Computed values

Si(100) (2×1) surface with two H per dimer, one on each dimer atom, reaction Si-H* + MoOCl4 → Si-MoOCl3* + HCl (ligand exchange on a hydrogen-ended surface), surface cell area 1.18 nm² by r2SCAN+rVV10 -> new Mo-Si bond length in the product 2.54 Å